Task: estimate the r2SCAN result for BaZn2As2 [P-3m1].
Answer: rms displacement along one axis at 0 K (Ba) 0.039 Å, rms displacement along one axis at 0 K (Zn) 0.049 Å and rms displacement along one axis at 0 K (As) 0.042 Å

Q: What does r2SCAN give for cubic ZrRh₃B [Pm3̄m, No. 221]?
A: The rms displacement along one axis at 0 K (Zr) is 0.037 Å, the rms displacement along one axis at 0 K (Rh) is 0.036 Å and the rms displacement along one axis at 0 K (B) is 0.055 Å.

Q: What does r2SCAN give for orthorhombic GeRuS [Pmn2₁, No. 31]?
A: The rms displacement along one axis at 0 K (Ge) is 0.037 Å, the rms displacement along one axis at 0 K (Ru) is 0.030 Å and the rms displacement along one axis at 0 K (S) is 0.042 Å.

Task: estimate the r²SCAN+rVV10 result for rhombohedral Tb₇MnI₁₂ [R3̄, No. 148].
Answer: rms displacement along one axis at 0 K (Tb) 0.037 Å, rms displacement along one axis at 0 K (Mn) 0.043 Å and rms displacement along one axis at 0 K (I) 0.046 Å

Task: estimate the r²SCAN+U result for rutile VO2 [P42/mnm].
Answer: rms displacement along one axis at 0 K (V) 0.040 Å and rms displacement along one axis at 0 K (O) 0.054 Å

Q: What does r2SCAN give for AgCuSc2O4 [P-6m2]?
A: The rms displacement along one axis at 0 K (Ag) is 0.044 Å, the rms displacement along one axis at 0 K (Cu) is 0.052 Å, the rms displacement along one axis at 0 K (Sc) is 0.042 Å and the rms displacement along one axis at 0 K (O) is 0.053 Å.

Task: estimate the r2SCAN result for monoclinic LaY₃Sc₄O₁₂ [Pm, No. 6].
Answer: rms displacement along one axis at 0 K (La) 0.033 Å, rms displacement along one axis at 0 K (Y) 0.038 Å, rms displacement along one axis at 0 K (Sc) 0.039 Å and rms displacement along one axis at 0 K (O) 0.057 Å

Q: What does r2SCAN give for triclinic Cu₂PdO₄ [P1̄, No. 2]?
A: The rms displacement along one axis at 0 K (Cu) is 0.040 Å, the rms displacement along one axis at 0 K (Pd) is 0.030 Å and the rms displacement along one axis at 0 K (O) is 0.053 Å.

Q: What does r2SCAN give for cubic Sr₄Sb₆O₁₉ [I23, No. 197]?
A: The rms displacement along one axis at 0 K (Sr) is 0.043 Å, the rms displacement along one axis at 0 K (Sb) is 0.029 Å and the rms displacement along one axis at 0 K (O) is 0.055 Å.

Task: estimate the r2SCAN result for cubic YPd₃S₄ [Pm3̄n, No. 223].
Answer: rms displacement along one axis at 0 K (Y) 0.047 Å, rms displacement along one axis at 0 K (Pd) 0.040 Å and rms displacement along one axis at 0 K (S) 0.049 Å

Task: estimate the r2SCAN result for monoclinic Sr₆AlRu₂O₁₂ [C2/m, No. 12].
Answer: rms displacement along one axis at 0 K (Sr) 0.039 Å, rms displacement along one axis at 0 K (Al) 0.044 Å, rms displacement along one axis at 0 K (Ru) 0.029 Å and rms displacement along one axis at 0 K (O) 0.059 Å

Q: What does r2SCAN give for tetragonal LaVO₄ [I4₁/a, No. 88]?
A: The rms displacement along one axis at 0 K (La) is 0.034 Å, the rms displacement along one axis at 0 K (V) is 0.038 Å and the rms displacement along one axis at 0 K (O) is 0.061 Å.